{"compound": "Tl2ThSnTe4", "space_group": "C2/m", "method": "r²SCAN+rVV10", "density [g cm⁻³]": 7.37, "energy above the convex hull of competing phases [meV atom⁻¹]": 6, "cohesive energy (E_coh) [eV atom⁻¹]": 3.83}
{"compound": "calcite-type AlBO3", "method": "r2SCAN", "ion-clamped dielectric constant": 3.04, "lowest optical phonon frequency [cm-1]": 322, "top of the phonon spectrum at Γ with the LO–TO correction applied [cm-1]": 1452, "dielectric factor 1/ε∞ − 1/ε0 in the Fröhlich coupling": 0.207}
{"compound": "LiRhS2", "space_group": "R-3m", "method": "r2SCAN", "net magnetization [μ_B/atom]": 0.0}
{"compound": "scheelite HfGeO4", "method": "r²SCAN, averaged at 300 K", "⟨mh*⟩ [m_e]": 3.31}
{"compound": "TmAl3(BO3)4", "space_group": "R32", "method": "r2SCAN", "remark": "4f moments left out", "net magnetization [μ_B/atom]": 0.0}
{"compound": "NaCa3N", "space_group": "P6_3/mmc, #194", "method": "a learned potential, at 300 K with vibrations, on a structure that the potential relaxed and DFT didn't", "finite-temperature volume V at 300 K (MLIP, vibrations included) [Å3/atom]": 30.06}
{"compound": "Sn6TaOF15", "space_group": "Cc, #9", "method": "HSE06", "computed direct band gap [eV]": 4.55}
{"compound": "MgMoO4", "space_group": "Cmcm, #63", "method": "LDA", "static relative permittivity": 7, "experimental value": "MgMoO4 (C2/m): static permittivity = 7.07 (ceramic, microwave frequency)"}
{"compound": "PdPb2", "space_group": "I4/mcm, #140", "method": "r2SCAN", "net magnetization [μ_B/atom]": 0.0}
{"compound": "ZrIr2B2", "space_group": "P31", "method": "r2SCAN", "computed direct band gap [eV]": 0.35}
{"compound": "CsNa2AsS4", "space_group": "I-42m, #121", "method": "r²SCAN+rVV10", "ΔEf [eV atom⁻¹]": -1.0}
{"compound": "Tl2PbGeI6", "space_group": "R3, #146", "method": "r2SCAN", "net magnetization [μ_B/atom]": 0.0}
{"compound": "NaCa4Pb13Sb2", "space_group": "P4/m, #83", "method": "r²SCAN, for the best-conducting or the mean polarisation", "lowest plasmon resonance energy (max-conductivity or avg. polarization) [eV]": 12.80}
{"compound": "GeTe", "space_group": "Cmc21", "method": "r²SCAN+rVV10 with independent particles and HSE06's gap", "high-frequency dielectric constant ε∞ in the independent-particle approximation": 18.48, "difference in optical absorption threshold between polarizations [eV]": 0.04, "photovoltaic efficiency limit for an absorber thickness of 30 nm [%]": 13.1, "absorption coefficient at 589 nm [per μm]": 38.90, "experimental value": "GeTe (R3m): electronic permittivity = 35 (2e+20 carriers per cm³)"}
{"compound": "beta-PbO2", "method": "r2SCAN", "net magnetization [μ_B/atom]": 0.0}
{"compound": "Y2BiThO4", "space_group": "P4/mmm", "method": "r²SCAN+rVV10", "volume [Å3/atom]": 18}
{"compound": "ScI3Cl2", "space_group": "C2/m, #12", "method": "r²SCAN+rVV10", "ΔEf [eV atom⁻¹]": -1.3}
{"compound": "NaSi2BO6", "space_group": "P4_32_12, #96", "method": "r2SCAN", "ion-clamped dielectric constant": 2.38, "lowest optical phonon frequency [cm-1]": -72, "top of the phonon spectrum at Γ with the LO–TO correction applied [cm-1]": 1231}
{"compound": "Zn(OH)F", "space_group": "R3m, #160", "method": "HSE06", "computed direct band gap [eV]": 5.17}
{"compound": "ZrSn2S6", "space_group": "P-3m1, #164", "method": "r2SCAN", "static relative permittivity": 18}
{"compound": "CsRh2As2", "space_group": "I4/mmm, #139", "system": "wavelength: 633, thickness: 10", "method": "r²SCAN+rVV10, from the optical spectrum", "plasma frequency ωp of the free electrons [eV]": 3.32}
{"compound": "ThBN", "space_group": "Cmcm, #63", "method": "r2SCAN", "r2SCAN resistivity of a square wire of width 8 nm at 300 K [uOhm cm]": 15.7}
{"compound": "YPaPt4", "space_group": "I4mm", "method": "r2SCAN", "net magnetization [μ_B/atom]": 0.0}
{"compound": "LiNb2O5", "space_group": "Cc, #9", "method": "r2SCAN", "remark": "the magnetic order is undecided", "net magnetization [μ_B/atom]": 0.1}
{"compound": "NaGaSi2N4", "space_group": "Pc, #7", "method": "r²SCAN+rVV10", "computed band-gap energy [eV]": 3.2}
{"compound": "Nb4CoZn", "space_group": "P4/mcc, #124", "method": "PBEsol", "net magnetization [μ_B/atom]": 0.0}
{"compound": "Mg2ScTaO6", "space_group": "P-1, #2", "method": "r²SCAN+rVV10", "density [g cm⁻³]": 5.41, "energy above the convex hull of competing phases [meV atom⁻¹]": 42, "cohesive energy (E_coh) [eV atom⁻¹]": 6.62}
{"compound": "La2V2C3", "space_group": "C2/m", "method": "r2SCAN", "majority-minus-minority spin polarisation of the current [%]": 0.0, "ħω_p (minimum over directions) [eV]": 1.64, "free-carrier plasma frequency along the direction where it is highest [eV]": 2.58, "ρλ product [10⁻¹⁶ Ω m²]": 25.9, "resistivity × electron MFP, best axis [10⁻¹⁶ Ω m²]": 18.7, "resistivity × electron MFP, worst axis [10⁻¹⁶ Ω m²]": 43.6}
{"compound": "Li5Sr", "space_group": "P6/mmm, #191", "method": "PBEsol", "density [g cm⁻³]": 1.29, "DOS(EF) [per eV per atom]": 0.65}
{"compound": "Li2RhSb", "space_group": "F-43m, #216", "method": "r²SCAN, from the optical spectrum", "plasma frequency ωp of the free electrons [eV]": 6.37}
{"compound": "ZnAuPS4", "space_group": "I-4, #82", "system": "temperature: 300, doping: 19", "method": "a relaxation time of 10 fs in r²SCAN", "peak thermoelectric power factor (PF) for electrons at 300 K with a constant relaxation time of 10 fs [μW/(cm K²)]": 2.2, "p-type PF_max (300 K, τ = 10 fs) [μW/(cm K²)]": 19.8}
{"compound": "AcCdSb", "space_group": "P6_3/mmc, #194", "method": "r2SCAN", "volume [Å3/atom]": 31}